Compound  Symmetry  System  Method  Theoretical band gap [eV]  observed
Ti<sub>3</sub>WAl<sub>2</sub>C<sub>2</sub>(11-20) slab  P3m1  slab thickness = 7.5 Å  GGA-PBEsol  0.0  -
MnPdAl<sub>2</sub>(110) slab  P4/mmm  slab thickness = 4.0 Å  optB86b-vdW+SOC  0.0  -
Fe<sub>2</sub>AgS<sub>3</sub>  -  slab model of the (001) surface, about 11 Å thick, with tellurium in place of the outermost sulfur  DFT-LDA  0.0  -
PbCdOCl<sub>2</sub>(010) slab  P2<sub>1</sub>/c  slab thickness = 12.0 Å  HSE06 hybrid DFT  4.6  -
CuGaSTe  Cc  -  HSE12s  1.9  -
Mg2AgAuIn2Te6  P1  -  evGW0@r2SCAN  0.9  -
K2CdSnS4  I-4  -  r2SCAN meta-GGA  2.4  K2CdSnS4 (monoclinic): band gap 2.2 eV
Ti<sub>4</sub>IrRh(101) slab  P4/mmm  slab thickness = 11.6 Å  rev-vdW-DF2  0.0  -
CdHg<sub>2</sub>S<sub>3</sub>(010) slab  Cc  slab thickness = 18.6 Å  GGA-PBEsol  0.5  -
CrRh<sub>2</sub>  -  slab model of the (010) surface, t<sub>film</sub> ≈ 14 Å, surface ∥ parent {10-10}_hex, Ir replacing the outermost Rh  HSE06 hybrid DFT  0.0  -
scandium monotelluride  Fm-3m  -  GGA-PBEsol  0.0  -
CaZrIr<sub>2</sub>(110) slab  P4/mmm  slab thickness = 4.5 Å  HSE06 hybrid DFT  0.0  -
YO<sub>2</sub>(010) slab  C2/m  slab thickness = 5.6 Å  HSE06 hybrid DFT  3.5  -
CoCuSn<sub>2</sub>(10-10) slab  P-3m1  slab thickness = 3.4 Å  r2SCAN meta-GGA  0.0  -
ScRuCoP2  I-4m2  (100) surface, 7.6 Å film  r2SCAN meta-GGA  0.0  -
Pd4Cu  I4/mmm  (110) surface, 5.8 Å film  HSE06 hybrid DFT  0.0  -
Sc2S2Se  Immm  (100) surface, 14.9 Å film  HSE12s  2.1  -
WCr<sub>3</sub>(110) slab  Fm-3m  slab thickness = 10.3 Å  r2SCAN meta-GGA  0.0  -
Au<sub>4</sub>Cu<sub>2</sub>Zn<sub>3</sub>  C2/m  -  BEEF-vdW  0.0  -
dinickel silicide  -  slab model of the (100) surface, about 8 Å thick, with cobalt in place of the outermost nickel  r2SCAN meta-GGA  0.0  -
ZrSe  I41md  -  HSE06 hybrid DFT  0.2  -
Ga<sub>3</sub>NPAs(010) slab  Imm2  slab thickness = 3.7 Å  GGA-PBEsol  0.5  -
BiSbV<sub>2</sub>O<sub>8</sub>  I-4  -  r2SCAN meta-GGA  1.8  -
ScCoP  Pnma  -  r2SCAN meta-GGA  0.0  -
TaNb<sub>4</sub>CN<sub>4</sub>(110) slab  I4mm  slab thickness = 6.6 Å  HSEsol  0.0  -
MgYNi<sub>2</sub>Si<sub>2</sub>(10-10) slab  P-3m1  slab thickness = 13.9 Å  HSE06 hybrid DFT  0.0  -
Cs4N6BrCl  Cmmm  -  HSE06 hybrid DFT  5.2  -
MgLaSi2  I41/amd  (110) surface, 6.0 Å film  vdW-DF  0.0  -
BeCd<sub>2</sub>ZnS<sub>4</sub>(11-20) slab  R3m  slab thickness = 9.6 Å  HSE06 hybrid DFT  3.0  -
HgZn<sub>4</sub>STe<sub>4</sub>(100) slab  Imm2  slab thickness = 8.5 Å  HSE06 hybrid DFT  2.4  -
YAgAl  P-6m2  -  HSE12s  0.0  -
CaMgB<sub>8</sub>  Pmn2<sub>1</sub>  -  HSE06 hybrid DFT  0.3  -